{"formula": "strontium magnesium tin silicide SrMg2SnSi", "sg": "I4mm", "xc": "DFT-HSE06", "lowest optical phonon at the zone centre (negative if imaginary) [cm⁻¹]": 58.71}
{"formula": "ordered Al2Se1.5S1.5", "sg": "Cm", "case": "+1% [001] uniaxial strain, lateral dimensions fixed", "xc": "r²SCAN+D3(BJ)", "lowest optical phonon at the zone centre (negative if imaginary) [cm⁻¹]": 55.06}
{"formula": "L12 Al3Zr", "sg": "Pm-3m", "case": "cell parameters taken from ZrPt3", "xc": "DFT-HSE06", "lowest optical phonon at the zone centre (negative if imaginary) [cm⁻¹]": 239.3}
{"formula": "cesium niobium fluoride CsNbF6", "sg": "R-3m", "xc": "DFT-PBEsol", "lowest optical phonon at the zone centre (negative if imaginary) [cm⁻¹]": -44.82, "mean electronic relative permittivity": 2.142, "long-wavelength refractive index (mean over directions)": 1.464, "birefringence (extraordinary less ordinary index)": 0.008}